Calculated properties

Q: What does r2SCAN+rVV10 give for one NH3 molecule in amorphous silicon oxycarbide with 9% C and no H (modelled as Si42C10O64) (at one cell's lowest site, centred 2.42 Å from the nearest atom of the undisturbed glass, closest contact N to Si 2.03 Å, at rest) (remark: the glass is a bond-switching model; for the intact gas, which may also react with the glass)?
A: The Bader charge of the molecule is 0.08 e, the longest bond length in the molecule is 1.021 Å, the largest displacement of an atom of the glass is 0.33 Å and the strain energy of the glass is 1.00 eV.

Task: estimate the r2SCAN+rVV10 result for one H2O molecule in fluorosilicate glass (SiOF) with 7% F (modelled as Si36F8O68) (at one cell's lowest site, centred 2.63 Å from the nearest atom of the undisturbed glass, closest contact H to O 2.01 Å, at rest) (remark: the glass is a bond-switching model).
Answer: Bader charge of the molecule -0.01 e, longest bond length in the molecule 0.968 Å, largest displacement of an atom of the glass 0.17 Å and strain energy of the glass 0.10 eV

Task: estimate the r2SCAN+rVV10 result for one triplet O2 molecule in hydrogenated amorphous silicon carbide (SiC:H) with 42% H (modelled as Si40C44H60) (at one cell's bottleneck, centred 1.46 Å from the nearest atom of the undisturbed glass, closest contact O to H 2.11 Å, at the transition state) (remark: the glass is a bond-switching model; the search can miss sites where the gas takes an electron or reacts; the gas is partly an ion, which semilocal DFT favours; another electronic state may be lower).
Answer: Bader charge of the molecule -0.34 e, share of the free molecule's spin that stays on it 0.81, bond length in the molecule 1.256 Å, largest displacement of an atom of the glass 0.68 Å and strain energy of the glass 0.68 eV

Q: What does r2SCAN+rVV10 give for one HCl molecule in a-SiOCN containing 11 at.% H (Si40O40N18C10H14 cell) (most favorable site in one cell, center to nearest glass atom 2.78 Å before insertion, shortest contact after insertion 1.80 Å for H–O, no thermal motion) (remark: the glass is a bond-switching model; for the intact gas, which may also react with the glass)?
A: The Bader charge of the molecule is -0.01 e, the bond length in the molecule is 1.304 Å, the largest displacement of an atom of the glass is 0.37 Å and the strain energy of the glass is 0.05 eV.

Task: estimate the r2SCAN+rVV10 result for one H2O molecule in Al2SiO5 glass (TS geometry, bottleneck site of one supercell, within a ring formed by 3 Al, 4 Si and 7 O atoms, centred 1.45 Å from the closest atom of the undistorted network, shortest contact H···O = 1.71 Å) (remark: a learned potential made the glass; for the intact gas, which may also react with the glass).
Answer: Bader charge of the molecule -0.03 e, longest bond length in the molecule 0.986 Å, largest displacement of an atom of the glass 0.94 Å and strain energy of the glass 1.67 eV

Q: What does r2SCAN+rVV10 give for one NO molecule in phosphosilicate glass with one P to eight Si (modelled as Si32P4O74) (at one cell's lowest site, centred 2.73 Å from the nearest atom of the undisturbed glass, closest contact N to O 2.63 Å, at rest) (remark: the glass is a bond-switching model; the search can miss sites where the gas takes an electron or reacts)?
A: The Bader charge of the molecule is -0.02 e, the share of the free molecule's spin that stays on it is 0.97, the bond length in the molecule is 1.165 Å, the largest displacement of an atom of the glass is 0.10 Å and the strain energy of the glass is 0.02 eV.

Task: estimate the r2SCAN+rVV10 result for one H2O molecule in amorphous hydrogenated silicon nitride (SiN:H) with 20 atomic percent hydrogen (simulation cell Si44N62H26) (at the transition state in the bottleneck of one simulation cell, within a ring of 9 Si and 9 N, centered 1.4 Å from the nearest atom of the unperturbed glass, shortest contact H···N 1.49 Å) (remark: the glass is a bond-switching model; for the intact gas, which may also react with the glass).
Answer: Bader charge of the molecule -0.09 e, longest bond length in the molecule 0.999 Å, largest displacement of an atom of the glass 1.55 Å and strain energy of the glass 0.72 eV

Q: What does r2SCAN+rVV10 give for one H2O molecule in amorphous AlN (at one cell's lowest site, centred 1.77 Å from the nearest atom of the undisturbed glass, closest contact H to N 1.47 Å, at rest) (remark: a learned potential made the glass; bonds of the glass change; for the intact gas, which may also react with the glass)?
A: The Bader charge of the molecule is -0.27 e, the longest bond length in the molecule is 1.052 Å, the largest displacement of an atom of the glass is 0.79 Å and the strain energy of the glass is 1.77 eV.

Task: estimate the r2SCAN+rVV10 result for one N2 molecule in BPSG with an atomic ratio B:P:Si = 3:2:14 (modeled as Si28B6P4O75) (at one cell's bottleneck, in a ring of 5 Si, 2 B and 7 O atoms, centred 1.97 Å from the nearest atom of the undisturbed glass, closest contact N to B 2.59 Å, at the transition state) (remark: the glass is a bond-switching model).
Answer: Bader charge of the molecule -0.02 e, bond length in the molecule 1.113 Å, largest displacement of an atom of the glass 1.21 Å, strain energy of the glass 0.63 eV and strain energy that stays once the gas is removed 0.04 eV

Task: estimate the r2SCAN+rVV10 result for one NO molecule in densified form of amorphous SiO2 (at one cell's bottleneck, in a ring of 8 Si and 8 O atoms, centred 2.05 Å from the nearest atom of the undisturbed glass, closest contact O to O 2.46 Å, at the transition state) (remark: the glass is a bond-switching model; the search can miss sites where the gas takes an electron or reacts).
Answer: Bader charge of the molecule -0.06 e, share of the free molecule's spin that stays on it 0.94, bond length in the molecule 1.163 Å, largest displacement of an atom of the glass 0.52 Å and strain energy of the glass 0.69 eV

Q: What does r2SCAN+rVV10 give for one NH3 molecule in sp²-bonded amorphous BN (most favorable site in one cell, center to nearest glass atom 2.39 Å before insertion, shortest contact after insertion 1.55 Å for N–B, no thermal motion) (remark: the glass is a bond-switching model; bonds of the glass change; for the intact gas, which may also react with the glass; counted from a lower form of the glass)?
A: The Bader charge of the molecule is -0.04 e, the longest bond length in the molecule is 1.092 Å, the largest displacement of an atom of the glass is 1.95 Å and the strain energy of the glass is 0.94 eV.

Q: What does r2SCAN+rVV10 give for one CO2 molecule in amorphous Si4O5N2 (at one cell's lowest site, centred 2.72 Å from the nearest atom of the undisturbed glass, closest contact C to O 2.74 Å, at rest) (remark: a learned potential made the glass; for the intact gas, which may also react with the glass)?
A: The Bader charge of the molecule is -0.03 e, the longest bond length in the molecule is 1.172 Å, the largest displacement of an atom of the glass is 0.06 Å and the strain energy of the glass is 0.02 eV.

Q: What does r2SCAN+rVV10 give for one HCl molecule in organosilicate glass (SiCOH) with CH3/Si = 1 (Si22C22O33H66 model) (bottleneck of one cell, centre to nearest atom in the undisturbed glass: 1.66 Å, closest contact: H–H 1.85 Å, transition state) (remark: the glass is a bond-switching model; a lower path may be missing)?
A: The Bader charge of the molecule is 0.00 e, the bond length in the molecule is 1.281 Å, the largest displacement of an atom of the glass is 1.35 Å and the strain energy of the glass is 0.25 eV.

Task: estimate the r2SCAN+rVV10 result for one CO molecule in amorphous organosilicate dielectric (SiCOH) averaging 0.67 methyl groups per silicon atom (simulated as Si27C18O45H54) (most favorable site in one cell, center to nearest glass atom 3.08 Å before insertion, shortest contact after insertion 2.95 Å for O–H, no thermal motion) (remark: the glass is a bond-switching model).
Answer: Bader charge of the molecule -0.01 e, bond length in the molecule 1.136 Å, largest displacement of an atom of the glass 0.13 Å and strain energy of the glass 0.01 eV

Task: estimate the r2SCAN+rVV10 result for one triplet O2 molecule in Si36N22C28H54 model of a-SiCN:H at 39 at% H (most favorable site in one cell, center to nearest glass atom 2.89 Å before insertion, shortest contact after insertion 2.73 Å for O–H, no thermal motion) (remark: the glass is a bond-switching model; the search can miss sites where the gas takes an electron or reacts).
Answer: Bader charge of the molecule -0.02 e, share of the free molecule's spin that stays on it 0.99, bond length in the molecule 1.226 Å, largest displacement of an atom of the glass 0.03 Å and strain energy of the glass 0.00 eV

Task: estimate the r2SCAN+rVV10 result for one NO molecule in hydrogenated amorphous silicon, with 10% H (modelled as H12Si108) (at one cell's bottleneck, centred 1.35 Å from the nearest atom of the undisturbed glass, closest contact O to H 2.09 Å, at the transition state) (remark: a learned potential made the glass; the search can miss sites where the gas takes an electron or reacts; for the intact gas, which may also react with the glass; the gas reacts beyond the saddle).
Answer: Bader charge of the molecule -0.20 e, share of the free molecule's spin that stays on it 0.92, bond length in the molecule 1.175 Å, largest displacement of an atom of the glass 0.85 Å and strain energy of the glass 0.73 eV